Calculated properties

We ran ωB97M-V/SMD//B3LYP-D4 on the second intermediate in the aqueous cleavage of the B-O bond of BF2-OSi(OH)3 (a cluster model of borosilicate glass) by water (3 further explicit waters, in pure water, associative path; at this point: adduct) and found that its Wiberg index of the scissile B–O bond to the leaving group is 0.58, its q_IAO(central B) is 1.03 e and its IAO charge on the leaving O is -0.79 e. We ran ωB97M-V/SMD//B3LYP-D4 on the 1st TS for B-O cleavage with HF2⁻(aq) as the etching species and the B(OH)2-OB(OH)2 cluster standing in for B2O3 (3 further explicit waters, etchant at 1 mol/L, associative path; at this point: B-F forms and H transfer) and found that its Wiberg index of the scissile B–O bond to the leaving group is 0.82, its q_IAO(central B) is 0.93 e, its IAO charge on the leaving O is -0.76 e and its forming-bond B–F Wiberg index is 0.28. When the intermediate in the aqueous cleavage of the B-O bond of B(OH)F-OSi(OH)3 (a cluster model of borosilicate glass) by F⁻ (3 further explicit waters, etchant at 1 mol/L, associative path; at this point: adduct) is calculated with ωB97M-V/SMD//B3LYP-D4, the Wiberg index of the scissile B–O bond to the leaving group is 0.81, the q_IAO(central B) is 0.99 e and the IAO charge on the leaving O is -0.92 e. When the first transition state in the aqueous cleavage of the B-O bond of B(OH)F-OSi(OH)3 (a cluster model of borosilicate glass) by HF (3 further explicit waters, etchant at 1 mol/L, associative path; at this point: B-F forms and H transfer) is calculated with ωB97M-V/SMD//B3LYP-D4, the Wiberg index of the scissile B–O bond to the leaving group is 0.91, the q_IAO(central B) is 1.00 e, the IAO charge on the leaving O is -0.90 e and the forming-bond B–F Wiberg index is 0.24. When the second transition state in the aqueous cleavage of the B-O bond of B(OH)F-OSi(OH)3 (a cluster model of borosilicate glass) by acid hydrolysis with H3O⁺ (3 further explicit waters, etchant at 1 mol/L, associative path; at this point: 2 H transfers) is calculated with ωB97M-V/SMD//B3LYP-D4, the Wiberg index of the scissile B–O bond to the leaving group is 0.60, the q_IAO(central B) is 0.98 e and the IAO charge on the leaving O is -0.77 e. When the second transition state in the aqueous cleavage of the B-O bond of B(OH)F-OSi(OH)3 (a cluster model of borosilicate glass) by water (helped by H3PO4) (3 further explicit waters, etchant at 1 mol/L, associative path; at this point: H transfer) is calculated with ωB97M-V/SMD//B3LYP-D4, the Wiberg index of the scissile B–O bond to the leaving group is 0.76, the q_IAO(central B) is 0.96 e and the IAO charge on the leaving O is -0.89 e. When the first intermediate in the aqueous cleavage of the B-O bond of B(OH)2-OSi(OH)3 (a cluster model of borosilicate glass) by acid hydrolysis with H3O⁺ (1 further explicit water, etchant at 1 mol/L, associative path; at this point: adduct) is calculated with ωB97M-V/SMD//B3LYP-D4, the Wiberg index of the scissile B–O bond to the leaving group is 0.83, the q_IAO(central B) is 0.94 e and the IAO charge on the leaving O is -0.90 e. We ran ωB97M-V/SMD//B3LYP-D4 on the fourth transition state in the aqueous cleavage of the B-O bond of B(OH)2-OB(OH)2 (a cluster model of B2O3) by water (3 further explicit waters, in pure water, associative path; at this point: B-O breaks) and found that its Wiberg index of the scissile B–O bond to the leaving group is 0.40, its q_IAO(central B) is 0.93 e and its IAO charge on the leaving O is -0.67 e. When the first transition state in the aqueous cleavage of the B-O bond of B(OH)2-OPO(OH)2 (a cluster model of borophosphosilicate glass) by acid hydrolysis with H3O⁺ (3 further explicit waters, etchant at 1 mol/L, associative path; at this point: B-O forms) is calculated with ωB97M-V/SMD//B3LYP-D4, the Wiberg index of the scissile B–O bond to the leaving group is 0.84, the q_IAO(central B) is 0.96 e, the IAO charge on the leaving O is -0.83 e and the forming-bond B–O Wiberg index is 0.22. We ran ωB97M-V/SMD//B3LYP-D4 on the first transition state in the aqueous cleavage of the B-O bond of B(OH)2-OPO(OH)2 (a cluster model of borophosphosilicate glass) by HF with H3O⁺ (3 further explicit waters, etchant at 1 mol/L, its parts already together, associative path; at this point: B-F forms) and found that its Wiberg index of the scissile B–O bond to the leaving group is 0.79, its q_IAO(central B) is 0.95 e, its IAO charge on the leaving O is -0.84 e and its forming-bond B–F Wiberg index is 0.26. When the intermediate in the aqueous cleavage of the B-O bond of B(OH)2-OSi(OH)3 (a cluster model of borosilicate glass) by HO2⁻ (keeping its O-O bond) (3 further explicit waters, etchant at 1 mol/L, associative path; at this point: adduct) is calculated with ωB97M-V/SMD//B3LYP-D4, the Wiberg index of the scissile B–O bond to the leaving group is 0.77, the q_IAO(central B) is 0.88 e and the IAO charge on the leaving O is -0.92 e. When the intermediate in the aqueous cleavage of the B-O bond of B(OH)2-OSi(OH)3 (a cluster model of borosilicate glass) by water (helped by NH3) (3 further explicit waters, etchant at 1 mol/L, associative path; at this point: adduct) is calculated with ωB97M-V/SMD//B3LYP-D4, the Wiberg index of the scissile B–O bond to the leaving group is 0.77, the q_IAO(central B) is 0.87 e and the IAO charge on the leaving O is -0.91 e.